{"formula": "tetragonal GaZn₂AgSe₄", "sg": "I-42m", "xc": "DFT (r2SCAN)", "largest linear electro-optic coefficient [pm/V]": 3.74, "largest product of the cubed refractive index and the Pockels coefficient [pm/V]": 70.2, "highest n³r normalized by the relative permittivity in the field direction [pm/V]": 6.99}
{"formula": "rhombohedral In₃ScS₆", "sg": "R3", "xc": "DFT (r2SCAN)", "largest linear electro-optic coefficient [pm/V]": 1.32, "largest product of the cubed refractive index and the Pockels coefficient [pm/V]": 28.6, "highest n³r normalized by the relative permittivity in the field direction [pm/V]": 1.55}
{"formula": "tetragonal V₂ScYO₈", "sg": "I-4m2", "xc": "DFT (r2SCAN)", "largest linear electro-optic coefficient [pm/V]": 4.20, "largest product of the cubed refractive index and the Pockels coefficient [pm/V]": 33.9, "highest n³r normalized by the relative permittivity in the field direction [pm/V]": 1.63}
{"formula": "monoclinic Al₂InN₃", "sg": "Cc", "xc": "DFT (r2SCAN)", "largest linear electro-optic coefficient [pm/V]": 1.20, "largest product of the cubed refractive index and the Pockels coefficient [pm/V]": 13.7, "highest n³r normalized by the relative permittivity in the field direction [pm/V]": 1.46}
{"formula": "monoclinic ordered CdSiAs₀.₅P₁.₅", "sg": "C2", "xc": "DFT (r2SCAN)", "largest linear electro-optic coefficient [pm/V]": 4.07, "largest product of the cubed refractive index and the Pockels coefficient [pm/V]": 129, "highest n³r normalized by the relative permittivity in the field direction [pm/V]": 10.3}
{"formula": "tetragonal In₂Te₂Se", "sg": "I4₁md", "xc": "r²SCAN and r²SCAN+rVV10", "largest linear electro-optic coefficient [pm/V]": 2.60, "largest product of the cubed refractive index and the Pockels coefficient [pm/V]": 35.4, "highest n³r normalized by the relative permittivity in the field direction [pm/V]": 4.46}
{"formula": "BaTeF6", "sg": "Fdd2", "xc": "DFT (r2SCAN)", "largest linear electro-optic coefficient [pm/V]": 2.54, "largest product of the cubed refractive index and the Pockels coefficient [pm/V]": 9.44, "highest n³r normalized by the relative permittivity in the field direction [pm/V]": 1.23}
{"formula": "tetragonal ordered Cd₀.₅Zn₀.₅Te", "sg": "I-42d", "xc": "r²SCAN and r²SCAN+rVV10", "largest linear electro-optic coefficient [pm/V]": 5.29, "largest product of the cubed refractive index and the Pockels coefficient [pm/V]": 113, "highest n³r normalized by the relative permittivity in the field direction [pm/V]": 10.8}
{"formula": "C6H4Cu2N2S2", "sg": "Ama2", "xc": "r²SCAN and r²SCAN+rVV10", "largest linear electro-optic coefficient [pm/V]": 4.02, "largest product of the cubed refractive index and the Pockels coefficient [pm/V]": 39.4, "highest n³r normalized by the relative permittivity in the field direction [pm/V]": 7.71}
{"formula": "LuGaO3", "sg": "P63cm", "xc": "DFT (r2SCAN)", "largest linear electro-optic coefficient [pm/V]": 0.83, "largest product of the cubed refractive index and the Pockels coefficient [pm/V]": 6.63, "highest n³r normalized by the relative permittivity in the field direction [pm/V]": 0.56}
{"formula": "Zn2TaN3", "sg": "Cmc21", "xc": "DFT (r2SCAN)", "largest linear electro-optic coefficient [pm/V]": 3.39, "largest product of the cubed refractive index and the Pockels coefficient [pm/V]": 54.2, "highest n³r normalized by the relative permittivity in the field direction [pm/V]": 4.29}
{"formula": "cubic ordered Ga₀.₇₅Al₀.₂₅Sb", "sg": "P-43m", "xc": "r²SCAN and r²SCAN+rVV10", "largest linear electro-optic coefficient [pm/V]": 4.64, "largest product of the cubed refractive index and the Pockels coefficient [pm/V]": 234, "highest n³r normalized by the relative permittivity in the field direction [pm/V]": 15.8, "n": 3.694}
{"formula": "tetragonal ordered CuIn₀.₅Al₀.₅S₂", "sg": "I-4", "xc": "DFT (r2SCAN)", "largest linear electro-optic coefficient [pm/V]": 1.80, "largest product of the cubed refractive index and the Pockels coefficient [pm/V]": 32.7, "highest n³r normalized by the relative permittivity in the field direction [pm/V]": 3.51}
{"formula": "orthorhombic Ca₃GeSe₄", "sg": "Pmm2", "xc": "r²SCAN and r²SCAN+rVV10", "largest linear electro-optic coefficient [pm/V]": 106, "largest product of the cubed refractive index and the Pockels coefficient [pm/V]": 2525, "highest n³r normalized by the relative permittivity in the field direction [pm/V]": 64.8}
{"formula": "cubic NiHoSb", "sg": "F-43m", "xc": "DFT (r2SCAN)", "largest linear electro-optic coefficient [pm/V]": 2.52, "largest product of the cubed refractive index and the Pockels coefficient [pm/V]": 172, "highest n³r normalized by the relative permittivity in the field direction [pm/V]": 8.75, "n": 4.085}
{"formula": "trigonal potassium lithium sulfate", "xc": "DFT (r2SCAN)", "largest linear electro-optic coefficient [pm/V]": 1.35, "largest product of the cubed refractive index and the Pockels coefficient [pm/V]": 4.38, "highest n³r normalized by the relative permittivity in the field direction [pm/V]": 0.84}